Computed values

According to r²SCAN, an H interstitial defect near the HfO2–GaAs(110) interface (0.2 Å into the GaAs from interface 2, the lower (110) face of GaAs against HfO2, bonded to 1 O at charge +1, bonded to 2 Hf at charge -1) (remark: one site in one model; its depth differs with its charge; the same calculation in HSE06 missed its lab check) has an energy of the +1/-1 transition level relative to the valence-band edge of GaAs of 0.36 eV. According to HSE, a normal As–As bond plus one extra H atom near the interface of Al2O3 with As-terminated GaAs(001) (interface 1 (Al2O3 on the upper As-terminated GaAs(001) face), 1.0 Å into the GaAs) (remark: one site in one model; a metastable level; this method missed its lab check) has an energy of the 0/-1 transition level relative to the valence-band edge of GaAs of 0.18 eV. At the HSE level, an As vacancy near the interface of pseudomorphic In0.5Ga0.5P on GaAs(001) (7.7 Å into the GaAs from interface 1, at a site bonded to 4 Ga) (remark: one site in one model; a metastable level; this method missed its lab check) shows an energy of the +3/+2 transition level relative to the valence-band edge of GaAs of 0.09 eV, an energy from the +3/+2 defect transition level up to the GaAs CBM of 1.16 eV, an energy of the +3/+2 transition level relative to the valence-band edge of In0.5Ga0.5P of 0.44 eV, an energy from the +3/+2 defect transition level up to the In0.5Ga0.5P CBM of 1.31 eV, an energy of the +1/0 transition level relative to the valence-band edge of GaAs of 0.75 eV and an energy from the +1/0 defect transition level up to the GaAs CBM of 0.50 eV.